At the DD-PBE0 on HSE06 geometries level, Au on Si's site next to interstitial Cr in diamond cubic Si (space group Fd-3m) (charge -1, spin 2, about Cs symmetry, nucleus: Si with 4 Si at 2.32 to 2.42 Å and 1 Cr at 2.51 Å, 2.51 Å from the atom with the most spin) (remark: sensitive to the k-mesh; the isotropic part lacks core polarization) shows an isotropic hyperfine constant a(²⁹Si) of 9.40 MHz and an axial spin-dipolar term b of the ²⁹Si A-tensor (A∥ = a_iso + 2b) of 1.18 MHz.
At the r2SCAN on HSE06 geometries level, Mg replacing Si paired with Cl replacing C (Mg_Si–Cl_C) in 4H-silicon carbide (4H polytype, charge 0, spin 1/2, on the hexagonal site of C and the quasi-cubic site of Si, about C1 symmetry, nucleus: Si with 4 C at 1.88 to 1.89 Å and 1 Si at 2.61 Å, 2.61 Å from the atom with the most spin) (remark: the isotropic part lacks core polarization) shows an isotropic hyperfine constant a(²⁹Si) of -26.9 MHz and an axial spin-dipolar term b of the ²⁹Si A-tensor (A∥ = a_iso + 2b) of -1.30 MHz.
At the r2SCAN on HSE06 geometries level, Y replacing Hf (Y_Hf) in zircon-type hafnium orthosilicate (charge 0, spin 1/2, about C1 symmetry, nucleus: Si with 4 O at 1.61 to 1.66 Å, 2.91 Å from the atom with the most spin) (remark: the defect's images may have set the spin's place; the isotropic part lacks core polarization) shows an isotropic hyperfine constant a(²⁹Si) of 13.6 MHz and an axial spin-dipolar term b of the ²⁹Si A-tensor (A∥ = a_iso + 2b) of -0.50 MHz.
At the HSE06 level, Bi replacing Si (Bi_Si) in sinoite (disilicon dinitride oxide) (charge 0, spin 1/2, about C1 symmetry, nucleus: Si with 1 O at 1.63 Å and 3 N at 1.68 to 1.72 Å, 4.67 Å from the atom with the most spin) (remark: the isotropic part lacks core polarization) shows an isotropic hyperfine constant a(²⁹Si) of 9.28 MHz and an axial spin-dipolar term b of the ²⁹Si A-tensor (A∥ = a_iso + 2b) of -0.66 MHz.
At the DD-PBE0 on HSE06 geometries level, Se on N's site in β-Si3N4 (space group P63/m) (charge -2, spin 1/2, on the N site with 3 Si at a mean 1.74 Å, about C1 symmetry, nucleus: Si with 3 N at 1.79 to 1.86 Å, 1 Se at 2.36 Å and 1 Si at 2.45 Å, 2.99 Å from the atom with the most spin) (remark: this charge is never the stable one; the isotropic part lacks core polarization) shows an isotropic hyperfine constant a(²⁹Si) of -127 MHz and an axial spin-dipolar term b of the ²⁹Si A-tensor (A∥ = a_iso + 2b) of -10.0 MHz.
According to DD-PBE0 on HSE06 geometries, Zr replacing Si paired with C replacing Si (Zr_Si–C_Si) in low quartz (silicon dioxide) (charge -1, spin 1/2, about C1 symmetry, nucleus: Si with 4 O at 1.60 to 1.62 Å, 2.54 Å from the atom with the most spin) (remark: a lower, rearranged state exists; the isotropic part lacks core polarization) has an isotropic hyperfine constant a(²⁹Si) of -21.4 MHz and an axial spin-dipolar term b of the ²⁹Si A-tensor (A∥ = a_iso + 2b) of -2.02 MHz.
At the PBEsol on HSE06 geometries level, Ni replacing Si (Ni_Si) in zinc blende SiGe (an ordered alloy, charge -2, spin 1, about C3v symmetry, nucleus: Si with 4 Ge at 2.40 to 2.41 Å, 3.87 Å from the atom with the most spin, mean of 6 alike) (remark: not a gapped ground state in this method; the isotropic part lacks core polarization) shows an isotropic hyperfine constant a(²⁹Si) of -14.4 MHz and an axial spin-dipolar term b of the ²⁹Si A-tensor (A∥ = a_iso + 2b) of -1.93 MHz.
According to HSE06, a missing B atom paired with Si replacing B (v_B–Si_B) in c-boron nitride (charge 0, spin 1, about Cs symmetry, nucleus: Si with 4 N at 1.62 to 1.72 Å, part of the defect, 4.0 Å from the atom with the most spin) (remark: the isotropic part lacks core polarization) has an isotropic hyperfine constant a(²⁹Si) of -0.65 MHz and an axial spin-dipolar term b of the ²⁹Si A-tensor (A∥ = a_iso + 2b) of 0.26 MHz.
At the DD-PBE0 on HSE06 geometries level, Si replacing Al paired with Sc replacing Al (Si_Al–Sc_Al) in 2H-aluminum nitride (charge 0, spin 1/2, about C1 symmetry, nucleus: Si with 4 N at 1.71 to 1.79 Å, part of the defect, 3.18 Å from the atom with the most spin) (remark: the isotropic part lacks core polarization) shows an isotropic hyperfine constant a(²⁹Si) of -36.0 MHz and an axial spin-dipolar term b of the ²⁹Si A-tensor (A∥ = a_iso + 2b) of -1.77 MHz.